Simulation summary

crystal & symmetry & method & result \\
\hline
Bi2SbAs & R3m & r2SCAN+rVV10 & real part of the relative permittivity at 633 nm 24; ε″(633 nm) 27 \\
Cs3TiCl6 & C2/c & hybrid DFT (HSE06) & magnitude of the largest Ti magnetic moment within atomic spheres 0.83 μB \\
Na$_2$Ca$_3$Br$_6$Cl$_2$ & R$\bar{3}$m, rhombohedral & r2SCAN+rVV10 & electron density-of-states effective mass 0.40 m₀; 300 K effective density of conduction-band states N$_C$ 6.3e+18 cm⁻³; gap to the next-higher conduction band 0.10 eV; hole mass 3.7 m₀; hole DOS effective mass 7.6 m₀; effective DOS N$_v$ (T = 300 K) 5.3e+20 cm⁻³ \\
AgMnBr₅ & P1 & r2SCAN+U+rVV10 & convex hull distance ΔE$_{hull}$ 117 meV/atom; density 4.56 g/cm3 \\